DFT results

When a C–Pt defect pair (C_i–Pt_Si) in diamond cubic elemental silicon (spin magnetic moments of 1 and 0 μB in charge states +1 and 0, respectively, metastable in charge state 0) is calculated with r²SCAN (remark: the same atoms are lower as another defect; a lower electronic state was found; such energies were too low in their lab check), the vertical emission energy if radiative (electron capture at charge +1) is 0.51 eV, the vertical photoionization energy (electron release from charge 0) is 0.64 eV, the vertical emission energy if radiative (hole capture at charge 0) is 0.14 eV and the vertical photoionization energy (hole release from charge +1) is 0.27 eV. We ran HSE06 on a vacancy–C defect pair (V_Al–C_N) in wurtzite aluminium nitride (spin state with total moment 1 μB for defect charge -1 and 0 μB for defect charge -2) (remark: one charge is never the lowest (negative U); such energies were too low in their lab check) and found that its vertical emission energy if radiative (electron capture at charge -1) is 2.51 eV, its vertical photoionization energy (electron release from charge -2) is 3.81 eV, its vertical emission energy if radiative (hole capture at charge -2) is 1.78 eV and its vertical photoionization energy (hole release from charge -1) is 3.09 eV. We ran HISS on Ti substituting for Zr in monoclinic zirconium oxide (spin state with total moment 1 μB for defect charge -1 and 2 μB for defect charge -2) (remark: the host also self-traps holes; such values missed their lab check) and found that its vertical emission energy if radiative (hole capture at charge -2) is 4.68 eV. We ran HISS on a K–C defect pair (K_i–C_O) in α-quartz silicon(IV) oxide (P3221, trigonal) (spin magnetic moments of 2 and 1 μB in charge states +1 and 0, respectively, metastable in charge state 0) (remark: such values missed their lab check) and found that its vertical emission energy if radiative (electron capture at charge +1) is 2.78 eV, its vertical photoionization energy (electron release from charge 0) is 5.31 eV, its vertical emission energy if radiative (hole capture at charge 0) is 3.66 eV and its vertical photoionization energy (hole release from charge +1) is 6.20 eV. When a vacancy–Zn defect pair (V_Ga–Zn_Ga) in ZB gallium monoarsenide (spin state with total moment 2 μB for defect charge 0 and 1 μB for defect charge -1) is calculated with r²SCAN (remark: the same atoms are lower as another defect; it has rearranged away from the named sites; the spin is unsure; such energies were too low in their lab check), the vertical emission energy if radiative (electron capture at charge 0) is 0.12 eV and the vertical photoionization energy (hole release from charge 0) is 0.84 eV. We ran DD-r²SCAN on Ta substituting for Cd in sphalerite-type cadmium(II) telluride (spin state with total moment 1 μB for defect charge +2 and 2 μB for defect charge +1) (remark: such values missed their lab check) and found that its vertical emission energy if radiative (electron capture at charge +2) is 1.02 eV, its vertical photoionization energy (electron release from charge +1) is 1.53 eV, its vertical emission energy if radiative (hole capture at charge +1) is 0.27 eV and its vertical photoionization energy (hole release from charge +2) is 0.77 eV. We ran HSE06 on Cu substituting for Y in cubic yttrium(III) oxide (on Y bonded to 6 O at 2.28 Å on average, magnetization 1 μB per cell at charge -1 and 0 μB per cell at charge -2) (remark: it has rearranged away from the named sites; the host also self-traps holes; such energies were too low in their lab check) and found that its vertical emission energy if radiative (hole capture at charge -2) is 1.89 eV and its vertical photoionization energy (hole release from charge -1) is 5.07 eV. When a Hf–C defect pair (Hf_Si–C_Si) in beta-trisilicon tetranitride (P63/m, hexagonal) (spin state with total moment 0 μB for defect charge 0 and 1 μB for defect charge -1) is calculated with HISS (remark: such values missed their lab check), the vertical emission energy if radiative (electron capture at charge 0) is 1.84 eV, the vertical photoionization energy (electron release from charge -1) is 3.78 eV, the vertical emission energy if radiative (hole capture at charge -1) is 2.85 eV and the vertical photoionization energy (hole release from charge 0) is 4.79 eV. We ran HSE06 on a vacancy–Ca defect pair (V_O–Ca_Ga) in monoclinic gallia (with the Ga site 4-coordinated by O (⟨d⟩ = 1.84 Å) and the O site 3-coordinated by Ga (⟨d⟩ = 1.91 Å), net spin moment 1 μ_B at q = +2, 0 μ_B at q = +1, q = +1 metastable) (remark: such energies were too low in their lab check) and found that its vertical emission energy if radiative (electron capture at charge +2) is 2.30 eV. When a complex of a Si monovacancy and vanadium substituting for Si in 4H-carborundum (P63mc, hexagonal) (at the h site of Si and the k site of Si, spin moment 1 μB in charge state -2 and 0 μB in charge state -3) is calculated with DD-r²SCAN (remark: the spin is unsure; may be a broken-symmetry spin state; such values missed their lab check), the vertical emission energy if radiative (electron capture at charge -2) is 0.36 eV, the vertical photoionization energy (electron release from charge -3) is 1.11 eV, the vertical emission energy if radiative (hole capture at charge -3) is 2.39 eV and the vertical photoionization energy (hole release from charge -2) is 3.14 eV. When Li on Zn's site next to N on O's site in InGaZnO4 (P2/m) (with its cations ordered, on the O site with 2 Ga + 2 Zn neighbours at a mean 2.03 Å, net spin 0 μB at charge 0 and 1 μB at charge -1, in a metastable form at charge 0) is calculated with HISS (remark: one charge is never the lowest (negative U); a lower electronic state was found; such values missed their lab check), the vertical emission energy if radiative (electron capture at charge 0) is 2.53 eV and the vertical photoionization energy (hole release from charge 0) is 1.51 eV. When Sc on Ga's site next to interstitial N in wurtzite GaN (P63mc) (net spin 1 μB at charge 0 and 0 μB at charge -1) is calculated with DD-r²SCAN (remark: such values missed their lab check), the vertical emission energy if radiative (electron capture at charge 0) is 0.12 eV, the vertical photoionization energy (electron release from charge -1) is 2.05 eV, the vertical emission energy if radiative (hole capture at charge -1) is 1.64 eV and the vertical photoionization energy (hole release from charge 0) is 3.57 eV.